Simulation summary

crystal, space group, theory, result
PrNi3In6, "Pmmn, orthorhombic", DFT-r2SCAN, mean Pr Bader volume 22.5 Å³; mean Ni Bader volume 15.2 Å³; mean In Bader volume 21.9 Å³
NiRuZnGe, Pmmm, DFT-r2SCAN, mean Ni Bader volume 11.8 Å³; mean Ru Bader volume 15.6 Å³; mean Zn Bader volume 10.4 Å³; mean Ge Bader volume 13.0 Å³
AgAl3, "P2/c, monoclinic", DFT-r2SCAN, mean Ag Bader volume 20.8 Å³; mean Al Bader volume 14.9 Å³
Mg3Ag4In, "P4/mmm, tetragonal", DFT-r2SCAN, mean Mg Bader volume 6.3 Å³; mean Ag Bader volume 26.7 Å³; mean In Bader volume 21.4 Å³
C12H8Br2N2O2, "P21/c, monoclinic", r2SCAN+rVV10, mean C Bader volume 10.5 Å³; mean H Bader volume 6.2 Å³; mean O Bader volume 15.8 Å³; mean N Bader volume 7.6 Å³; mean Br Bader volume 35.1 Å³
MnPd12Ag3, P4/mmm, DFT-r2SCAN, mean Mn Bader volume 10.7 Å³; mean Pd Bader volume 15.8 Å³; mean Ag Bader volume 14.9 Å³
CuZn6Ga2, "Immm, orthorhombic", DFT-r2SCAN, mean Cu Bader volume 14.9 Å³; mean Zn Bader volume 16.2 Å³; mean Ga Bader volume 18.4 Å³
W2Fe3Al2, "R3m, rhombohedral", DFT-r2SCAN, mean W Bader volume 17.2 Å³; mean Fe Bader volume 15.9 Å³; mean Al Bader volume 5.4 Å³
W2O3(PO4)2, Pnma, DFT-r2SCAN, mean W Bader volume 9.0 Å³; mean P Bader volume 2.7 Å³; mean O Bader volume 15.8 Å³
MgIr2Ge, "Cmcm, orthorhombic", DFT-r2SCAN, mean Mg Bader volume 5.1 Å³; mean Ir Bader volume 20.9 Å³; mean Ge Bader volume 12.6 Å³
YAu3Ga, "Pnma, orthorhombic", DFT-r2SCAN, mean Y Bader volume 14.8 Å³; mean Au Bader volume 22.8 Å³; mean Ga Bader volume 14.0 Å³
SrLa2YIr, "P4/mmm, tetragonal", DFT-r2SCAN, mean Sr Bader volume 29.7 Å³; mean La Bader volume 37.2 Å³; mean Y Bader volume 36.5 Å³; mean Ir Bader volume 44.1 Å³
ScSbSe, P4/nmm, DFT-r2SCAN, mean Sc Bader volume 11.6 Å³; mean Sb Bader volume 30.6 Å³; mean Se Bader volume 30.8 Å³
CuMnRhO6, "C2/c, monoclinic", r2SCAN+U, mean Cu Bader volume 8.9 Å³; mean Mn Bader volume 6.5 Å³; mean Rh Bader volume 9.8 Å³; mean O Bader volume 11.0 Å³
LaScAu4Al2, "R-3m, rhombohedral", DFT-r2SCAN, mean La Bader volume 21.8 Å³; mean Sc Bader volume 10.1 Å³; mean Au Bader volume 27.1 Å³; mean Al Bader volume 10.1 Å³
Y6AgGe2, "P-62m, hexagonal", DFT-r2SCAN, mean Y Bader volume 20.4 Å³; mean Ag Bader volume 39.3 Å³; mean Ge Bader volume 38.2 Å³
Sr2Ir2InSi, "P4mm, tetragonal", DFT-r2SCAN, mean Sr Bader volume 22.1 Å³; mean Ir Bader volume 23.9 Å³; mean In Bader volume 31.4 Å³; mean Si Bader volume 22.6 Å³
VCr2Rh9, "P4/mmm, tetragonal", DFT-r2SCAN, mean V Bader volume 9.0 Å³; mean Cr Bader volume 9.7 Å³; mean Rh Bader volume 14.9 Å³
C12H15Cl3, P-1, r2SCAN+rVV10, mean C Bader volume 9.2 Å³; mean H Bader volume 6.0 Å³; mean Cl Bader volume 29.8 Å³
K2Cd2SeS2, C2/m, r2SCAN+rVV10, mean K Bader volume 22.1 Å³; mean Cd Bader volume 21.0 Å³; mean Se Bader volume 39.1 Å³; mean S Bader volume 34.3 Å³
Sb2Te, Cmcm, r2SCAN+rVV10, mean Sb Bader volume 28.8 Å³; mean Te Bader volume 33.1 Å³
Y2MgPd, "P4/mmm, tetragonal", DFT-r2SCAN, mean Y Bader volume 19.1 Å³; mean Mg Bader volume 27.3 Å³; mean Pd Bader volume 32.2 Å³
MnPt4Cu3, "I4/mmm, tetragonal", DFT-r2SCAN, mean Mn Bader volume 9.6 Å³; mean Pt Bader volume 17.4 Å³; mean Cu Bader volume 10.3 Å³
Zr2TiPtN, "P4/mmm, tetragonal", DFT-r2SCAN, mean Zr Bader volume 13.5 Å³; mean Ti Bader volume 11.0 Å³; mean Pt Bader volume 30.5 Å³; mean N Bader volume 11.5 Å³